First-principles data

Task: estimate the PBEsol ΔSCF on r2SCAN+rVV10 geometries result for a surface Hf atom (bonded to 5 O and N, and to O of the adsorbate; 1.2 Å below the adsorbate-free surface's top heavy atom) beside intact adsorbed HCOOH on aminated m-HfO2(001) with 3.8 bridging NH2/nm² and 3.8 bridging OH/nm² (coverage 0.95 × 10¹⁴ cm⁻²) (remark: its lab check passed, but had no case like this; the surface is metastable, as it has a lower form; its calibration, in a metal, may not carry over; at best metastable, as a reacted form is lower; less sure for a transition metal in a compound).
Answer: Hf 4f7/2 binding energy (referenced to the vacuum level of the adsorbate-free surface, calibrated to one measured line) 20.34 eV